Crystal	Space group	Functional	Result
monoclinic MoNbGe₄	C2/m, #12	DFT (r2SCAN)	electronic DOS in a window of about ±0.2 eV centered on the Fermi energy 0.295 states/eV per atom; free-carrier plasma energy averaged over all directions 4.034 eV; direction-averaged ρλ 18.20 10⁻¹⁶ Ω m²
cubic RuNbK₂O₆	Fm-3m, #225	DFT (r2SCAN)	electronic DOS in a window of about ±0.2 eV centered on the Fermi energy 0.540 states/eV per atom
orthorhombic PbLu	Cmcm, #63	HISS	electronic DOS in a window of about ±0.2 eV centered on the Fermi energy 0.388 states/eV per atom; mean Fermi speed 6.605 10⁵ m/s
orthorhombic MoTa₃SiP₃	Amm2, #38	WC	electronic DOS in a window of about ±0.2 eV centered on the Fermi energy 0.256 states/eV per atom